Computed values

Task: estimate the HSE06 at r2SCAN's lattice result for B_Ga-Mg_Ga in wurtzite GaN in #186 (charge -1, C1 symmetry, local vibrational mode: the 3rd highest of 8) (remark: may lie within the host's longitudinal optical band).
Answer: harmonic vibrational frequency 763 cm⁻¹

Task: estimate the PBEsol at r2SCAN's lattice result for N_O-Vac_Sc in cubic Sc2O3 in #206 (charge +2, C1 symmetry, local vibrational mode: the 2nd highest of 3, an asymmetric O-N-O stretch) (remark: its lab check passed, but had no case like this).
Answer: harmonic vibrational frequency 1220 cm⁻¹

Q: What does HSE06 at r2SCAN's lattice give for B_Si-Sn_Si in diamond cubic Si (charge -1, C3v symmetry, local vibrational mode: the 2nd highest of 2)?
A: The harmonic mode frequency ω (64-site supercell, Brillouin zone sampled at one point) is 555 cm⁻¹.

Task: estimate the PBEsol at r2SCAN's lattice result for C_Si-Ge_Si in β-Si3N4 (charge -2, C1 symmetry, local vibrational mode: the highest of 2 found about its light atoms, in a phonon gap) (remark: its lab check passed, but had no case like this; further local modes may be missing; may lie within the host's longitudinal optical band).
Answer: harmonic vibrational frequency 770 cm⁻¹